First-principles data

free-standing (100) slab of antipolar orthorhombic (Pbca) ZrO2 with 6 cation layers, clean surfaces, biaxial strain ε = -3%, indices of the 10.1 × 5.3 × 5.1 Å bulk cell
functional: r2SCAN+rVV10
remark: not checked against measurements; it may have no barrier to the lower form; only metastable
surface stress along the cell's 4.93 Å edge (positive if tensile): 3.61 N/m
surface stress perpendicular to the cell's 4.93 Å edge (positive if tensile): 5.84 N/m
magnitude of the shear surface stress along the cell's 4.93 Å edge: 0.41 N/m